Formula  Symmetry  Case  Functional  Remark  Result
HfSiO4  I41/amd  vanadium (V, which isn't a vacancy) on Hf's site, charge -2, spin 3/2, about C2v symmetry, nucleus: O with 1 Si at 1.60 Å, 1 Hf at 2.16 Å and 1 V at 2.22 Å, 2.22 Å from the atom with the most spin, mean of 2 alike  r2SCAN on HSE06 geometries  in a test radical the isotropic part was over 25% off the all-electron value  ¹⁷O isotropic hyperfine coupling constant -7.70 MHz; ¹⁷O dipolar hyperfine coupling T (A∥ = a_iso + 2T) -0.63 MHz
β-Si3N4  P63/m  B on Si's site next to a vacancy of N, on the N site with 3 Si neighbours at a mean 1.73 Å, net spin 1 μB at charge +1 and 0 μB at charge 0  r²SCAN  one charge is never the lowest (negative U); such energies were too low in their lab check  Eem for electron capture at q = +1 (vertical, if radiative) 3.15 eV; vertical optical ionization energy, hole to the valence band, initial charge state +1 1.84 eV
clean Rh(111) surface  -  band of the skeletal bend at CH bonded to two C and Rh (the 2nd highest in wavenumber of 3 such; 2 modes per cell) at the reacting site before the step C5H5* + H* → CpH (earlier: CpH dissociates at a bond to H), cell area 1.0 nm²  PBEsol  not checked against measurements  IR intensity per cell from the dynamic dipole normal to the surface 0.0 km/mol
Si/Ti-terminated (0001) face of Ti5Si3 with one nickel atom substituted at a top-layer silicon site  -  -  rev-vdW-DF2  this method missed its lab check on pure metals  Ni-for-Si replacement energy (reference states: ferromagnetic solid for Ni, elemental solid for Si) 1.41 eV; ΔE_seg (this site minus the equivalent site at 5.1 Å depth) -0.19 eV
cadmium telluride  -  Bi_Te, chemical potentials referenced to the elemental phases  r2SCAN+rVV10 with HSE06 band edges  not checked against measurements  defect formation energy E^f for a mid-gap Fermi level 2.04 eV; lowest-formation-energy charge state at midgap -1 e
non-crystalline In-Ga oxide of metal composition In:Ga = 1:5  -  Ga atom (bonded to 4 O; 3.91 Å from the defect) at an O vacancy (charge 0; the missing O was bonded to 3 Ga; nearest metals Ga at 1.9 Å, Ga at 2.2 Å, Ga at 2.4 Å, Ga at 2.6 Å and Ga at 3.9 Å)  r²SCAN  not checked against measurements; a learned potential made the glass; with the core hole its sign may differ  initial-state Ga 1s binding energy relative to the average for gallium in the defect-free film -0.22 eV; initial-state ΔBE(Ga 1s) vs. the same atom without the defect 0.00 eV
reaction CO2* → CO* + O* on Ru/Si-terminated CsCl-type RuSi(110) precovered with 6.2 CO per nm²  -  surface cell area 0.97 nm²  rev-vdW-DF2  this method missed its lab check on clean surfaces' barriers  forward barrier Ea,fwd, referenced to the adsorbed reactant 0.26 eV; reverse barrier height, Eb,rev, from products at infinite separation on the surface 1.05 eV; coverage-induced shift of the transition-state energy from its clean-surface value, both relative to the gas phase -0.07 eV
pristine rutile GeO2(110) after adsorption of 1.9 HF/nm²  -  reaction HF(g) → HF(surface, split or whole), 1.07 nm² surface cell  RPBE//r2SCAN+rVV10  not checked against measurements; sensitive to the slab's thickness  average reaction energy from zero to this coverage -1.09 eV; mean reaction energy between 0.9 nm⁻² and this coverage -1.08 eV
Ru(0001)-(2×2) with 0.25 ML of O in hcp sites  -  C atom (bonded to 4 C; one of 2 alike) of intact adsorbed 2,2,6,6-tetramethyl-3,5-heptanedione (enol), surface coverage 0.57 nm⁻²  RPBE ΔSCF on r2SCAN+rVV10 geometries  not checked against measurements  core-level C 1s binding-energy shift (relative to C bonded to 4 C in gaseous Hthd, a mean over 2 such atoms, after adding the adsorbate-free surface's work function) -0.21 eV
a single Cu adatom on Au(111) under 3% of biaxial tension  -  -  transition-state theory on r2SCAN+rVV10  not checked against measurements; only a scale, as the barrier is under 3 kT  hopping rate per path in the easiest direction at 250 °C 2.8e+11 s⁻¹; hopping rate per path in the easiest direction at 400 °C 4.8e+11 s⁻¹
reaction Ir(EtCp)(chd)* → Ir(cyclo[C(CHCH3)CHCHCHCH])(chd)* + H* on Ir(211) precovered with 7.7 CO per nm²  -  1.82 nm² cell, chd: 1,3-cyclohexadiene  r2SCAN+rVV10//rev-vdW-DF2  the same calculation in rev-vdW-DF2 missed its lab check on clean surfaces' barriers; the barrier may be far too high, as the path may not begin at the reactant's lowest pose; the clean surface's value is doubtful; it binds differently on the clean surface  coverage-induced shift of the transition-state energy from its clean-surface value, both relative to the gas phase 3.53 eV
product complex of the gas-phase protolysis Ru(Me-amd)2(CO)2 + HI → Ru(Me-amd)I(CO)2 + HMe-amd  -  singlet; HMe-amd: N,N'-dimethylacetamidine, Me-amd: N,N'-dimethylacetamidinate  ωB97X-D3(BJ)  -  entropy change from the isolated reactants at 298 K and 1 bar -161.8 J/(mol K); net Hirshfeld charge on the first reactant moiety 0.22 e
C2H4 adsorbate on θ-TaN(0001) with 100% NH occupancy of the next N layer sites  -  undissociated, 1.12 molecules/nm²  r2SCAN+rVV10  an idealized termination  deformation energy of the surface 0.01 eV; adsorbate strain energy (distortion/interaction analysis) 0.00 eV; adsorbate-surface interaction energy relative to the deformed fragments -0.24 eV; nonlocal dispersion contribution to the adsorption energy -0.16 eV; adsorption-induced change in zero-point energy 0.03 eV; top harmonic vibrational wavenumber of the adsorbate 3208 cm⁻¹
α-cristobalite SiO2(101) surface with 4.9 single silanol groups/nm²  -  reaction O-Ta(NMe2)4* + H2O + H2O → O-Ta(NMe2)3(OH)* + HNMe2 + H2O (co-reactant's ligand exchange; following O-H* + Ta(NMe2)5 → O-Ta(NMe2)4* + HNMe2; the grafted Ta is bonded to one O of the surface), 1.63 nm² supercell  r2SCAN+rVV10  this method missed its lab check on barriers; a barrierless path may exist  activation energy Ea measured from the adsorbed state 0.14 eV; ΔE‡ relative to separated reactants -1.12 eV; reverse barrier from the adsorbed products 0.76 eV; overall Ea (max. rise from any state to a later state, incl. desorption) 1.46 eV
added rhodium atom in amorphous silicon oxycarbide with 9% C and no H  -  charge +1, Fermi level at the gap centre, ⟨lowest-energy site⟩ averaged over the simulation cells  HSE06 on r2SCAN geometries  not checked against measurements; the glass is a bond-switching model  solution energy with a gas-phase Rh atom as reference -1.65 eV
Ta/Hf(0001) (single adatom, B step, triangular microfacet)  -  -  RPBE  the same calculation in r2SCAN+rVV10 missed its lab check on barriers; the adatom is metastable, as it's lower once it enters or rearranges the surface; the program warned about an electronic state  interlayer hopping barrier Ea, upper step edge → lower terrace 1.505 eV; Ehrlich–Schwoebel barrier for hopping (step-descent saddle energy minus terrace saddle energy) 1.473 eV
amorphous In-Ga-Zn oxide (In:Ga:Zn = 5:1:6)  -  Zn atom (bonded to 4 O; 3.48 Å from the defect) at an O vacancy holding one H (charge -1; as H on metal; the missing O was bonded to 2 In and 2 Zn; nearest metals Zn at 2.0 Å, In at 2.0 Å, Zn at 2.2 Å, In at 2.4 Å and Zn at 3.1 Å)  r²SCAN  such values missed their lab check; a learned potential made the glass; it may ionize in a larger cell; metals trap two of the electrons, and in HSE06 such forms are almost never as stable as charge +1; the sign means little, as η is near 1  nuclear quadrupole coupling constant C_Q of ⁶⁷Zn 17.8 MHz; asymmetry ηQ of the quadrupole coupling tensor 0.98
the gas-phase protolysis SiF3CH3 + HF → SiF4 + CH4  -  -  ωB97X-D3(BJ)  -  activation entropy at 298 K and 1 bar relative to the separated reactants on the singlet surface -147.3 J/(mol K); ZPE correction to the singlet barrier height measured from the isolated reactants 0.1 kJ mol⁻¹
HfZrO4  Pc  Sb on Hf's site, polar orthorhombic phase, Hf and Zr in alternate (001) planes, charge 0, spin 1/2, about C1 symmetry, nucleus: O with 1 Sb at 2.04 Å, 1 Hf at 2.13 Å and 1 Zr at 2.17 Å, 2.04 Å from the atom with the most spin  HSE06  this charge is never the stable one  ¹⁷O A-tensor eigenvalue of smallest magnitude -65.4 MHz; intermediate-magnitude principal value of the ¹⁷O hyperfine tensor -65.7 MHz; ¹⁷O principal hyperfine coupling constant (largest in magnitude) -130 MHz; core-polarization contribution to the ¹⁷O isotropic hyperfine coupling constant 17.1 MHz
(001)-oriented SnF4 surface  -  reaction Sn(OCH3)4* → Sn vacancy + Sn(OCH3)4(g) at a top Sn atom (originally bonded to 6 F), 1.65 nm² surface cell  rev-vdW-DF2//r2SCAN+rVV10  not checked against measurements; a state may be metastable  E_des of the etch product 3.75 eV
hydroxylated α-Al2O3(0001), with 15.3 bridging OH per nm²  -  Al atom (in C2H6AlO; bonded to O and C, and to 2 O of the surface) of the adsorbed product of the step O-AlMe2* + H2O2 → O-AlMe(OMe)* + H2O (earlier: AlMe3 monomer binds at O-H and loses Me as CH4), coverage 0.73 per nm²  HSE06 ΔSCF on r2SCAN+rVV10 geometries  its lab check passed, but had no case like this; its calibration, in a metal, may not carry over; the product may have lower forms  EB(Al 2p3/2) (adsorbate-free surface E_vac = 0, calibrated to one experimental line) 77.43 eV
tetragonal STO  -  H_i-Al_Ti, charge 0, atom: Sr with 1 H at 2.40 Å and 12 O at 2.57 to 3.00 Å, 2.4 Å from the defect  r2SCAN ΔSCF  such values missed their lab check, which had only other elements  binding-energy shift of the Sr 3d photoemission peak from its position in the defect-free material -0.06 eV; initial-state Sr 3d binding-energy shift with respect to the pristine crystal -0.02 eV; final-state relaxation contribution to the Sr 3d BE shift from the perfect-lattice value -0.04 eV
interstitial Pt in a-SiN:H with 20 at.% H  -  charge -1, Fermi level at the gap centre, ⟨lowest-energy site⟩ averaged over the simulation cells  PBEsol on r2SCAN geometries  not checked against measurements; the glass is a bond-switching model; the glass settled further in some cells; charge or spin leaves the guest in some cells  incorporation energy with respect to bulk Pt 1.30 eV; solution energy with a gas-phase Pt atom as reference -5.12 eV
silicon  -  Ga_Si-Al_Si, M_tot = 1 μ_B at q = -1, M_tot = 0 μ_B at q = -2  HISS  the pair isn't bound at some charges  offset ΔQ of the potential energy curve minima for charge states -1 and -2 1.65 amu^½ Å; largest atomic displacement between the -1 and -2 charge states 0.14 Å